Computed values

According to HSE06, orthorhombic Al3PAs2 (Pmm2) has a calculated band gap of 1.90 eV.